Computed values

1. ordered Mo₀.₂₅W₀.₇₅S₂ in Imm2, #44, +1.6% biaxial strain in the (001) plane, other dimensions held: optB88-vdW (remark: doubtful) electron effective mass 0.58 m0
2. PbBi2SnO6 in R3: DFT-LDA (remark: doubtful) electron effective mass 0.82 m0
3. HfSe₂, sheet: PW91 electron effective mass 0.34 m0
4. La₂Y₂Al₂O₉ in P3m1, #156: DFT-LDA electron effective mass 0.67 m0
5. Ti₃SiO₈ in Cmmm, #65: GFN1-xTB (tight binding) (remark: doubtful) electron effective mass 3.10 m0
6. alpha-Si₃N₄: DFT-LDA electron effective mass 0.69 m0 [measured: Si3N4 (amorphous): electron mass 0.5 m_e (film, approximate value)]
7. HfGeO4 in I-4m2: GGA-PBE electron effective mass 0.52 m0
8. ordered Cd₀.₅Zn₀.₅Te in P3m1, #156, -1% uniaxial strain along [11-20]: r²SCAN electron effective mass 0.10 m0
9. Bi₂FeAlO₆ in R3, #146, +6.75% shear strain between [1-100] and [0001]: GGA-PBEsol (remark: doubtful) electron effective mass 4.79 m0
10. CdMg₆Se₃Te₄ in R3m, #160: GGA-PBEsol electron effective mass 0.17 m0
11. Mo4SSe7 in Cm: GFN1-xTB (tight binding) (remark: doubtful: it relaxed to a cell whose proportions differ from the given one's by over 8%) electron effective mass 1.03 m0
12. MgZn₂In₂O₆ in R3m, #160, +2.4% biaxial strain in the (0001) plane, other dimensions held: GGA-PBEsol electron effective mass 0.17 m0
13. Ge2N2O in Cc, +0.5% uniaxial strain along [010]: GGA-PBEsol electron effective mass 0.31 m0
14. Ca₃SiS in P3m1, #156: rev-vdW-DF2 electron effective mass 0.44 m0
15. hexagonal LiO in P63/mmc, -1.5% biaxial strain in the (0001) plane: DFT-LDA electron effective mass 0.92 m0
16. Pb₃HfTi₂O₉ in Cm, #8: GGA-PBEsol (remark: doubtful) electron effective mass 0.85 m0
17. CaPbTi₂O₅Te in Amm2, #38: r²SCAN (remark: doubtful: the gap is so narrow that the bands may be inverted) electron effective mass 0.47 m0
18. YAl₃N₄ in Pm3̄m, #221, on the lattice of YSc3N4: GGA-PBE electron effective mass 0.06 m0
19. Sr₂ZnWO₆ in Fm3̄m, #225, at 2 GPa: GGA-PBEsol electron effective mass 1.54 m0
20. ottemannite Sn₂S₃, +2% biaxial strain in the (010) plane: rVV10 electron effective mass 0.81 m0
21. InAl₂PAs₂ in Imm2, #44: GGA-PBE electron effective mass 0.09 m0
22. TaSbO5 in P2/m, -1.2% biaxial strain in the (001) plane: GGA-PBEsol electron effective mass 0.30 m0
23. Li2TaSbO6 in R-3: r²SCAN electron effective mass 0.65 m0
24. CdZn₃S₂Te₂ in Cmm2, #35: r²SCAN electron effective mass 0.15 m0